First-principles data

formula, symmetry, system, theory, remark, result
stannite Cu2CdSnS4, -, uniaxial strain ∥ [100]: +1.2%, r²SCAN, -, strain energy per atom 0.404 meV/atom; applied uniaxial stress (σ > 0 for tension) 0.518 GPa
tetragonal In2AlNAs2, I-4m2, "+1% (001) biaxial strain, out-of-plane dimension fixed", r²SCAN, -, strain energy per atom 2.339 meV/atom; average in-plane stress (σxx + σyy)/2 (tensile > 0) 1.787 GPa
zinc-blende ZnS, F-43m, "+1.6% biaxial strain in the (110) plane, other dimensions held", GGA-PBEsol, -, strain energy per atom 5.515 meV/atom; average in-plane stress (σxx + σyy)/2 (tensile > 0) 2.777 GPa
orthorhombic TaVGa, Imma, biaxially strained by +0.5% in the (100) plane, MACE-MPA-0 (machine-learned potential), -, strain energy per atom 0.760 meV/atom; average in-plane stress (σxx + σyy)/2 (tensile > 0) 1.576 GPa
rhombohedral GeSiC2, R3m, uniaxial strain ∥ [0001]: +1%, GFN1-xTB (tight binding), -, strain energy per atom 1.422 meV/atom; applied uniaxial stress (σ > 0 for tension) 3.696 GPa
Mo, -, uniaxial strain ∥ [001]: -1.5%, EAM (force field), -, strain energy per atom 4.080 meV/atom; applied uniaxial stress (σ > 0 for tension) -5.546 GPa
wurtzite ZnTe, -, [11-20]–[0001] shear strain: +3.6%, AM05, -, strain energy per atom 2.000 meV/atom; stress in shear 0.605 GPa
cubic WSe3, Im-3, biaxially strained by -3% in the (001) plane, GAM, -, strain energy per atom 22.03 meV/atom; average in-plane stress (σxx + σyy)/2 (tensile > 0) -5.175 GPa
monoclinic wolframite-type CuWO4, -, biaxially strained by +2% in the (010) plane, PET-OMat-S (machine-learned potential), not the ground state, strain energy per atom 5.000 meV/atom; average in-plane stress (σxx + σyy)/2 (tensile > 0) 3.423 GPa
trigonal MgZn2O3, P3m1, biaxially strained by +1.5% in the (0001) plane, GGA-PBEsol, -, strain energy per atom 3.457 meV/atom; average in-plane stress (σxx + σyy)/2 (tensile > 0) 3.678 GPa
Ag8Al, I4/mmm, -3% biaxial strain in the (110) plane, HISS, doubtful, strain energy per atom 9.955 meV/atom
monoclinic BiSbV2O8, P2, "+4.5% (100) biaxial strain, out-of-plane dimension fixed", DFT-LDA, -, strain energy per atom 16.83 meV/atom; average in-plane stress (σxx + σyy)/2 (tensile > 0) 3.703 GPa